Computed values

| compound | space group | case | theory | remark | net spin moment of the cell [μB] |
|---|---|---|---|---|---|
| La₂Co₃RuGe₄ | #115 | neutral cobalt vacancy (V_Co) (site 2 of 3), 30-atom cell | optPBE-vdW | doubtful | 2.029 |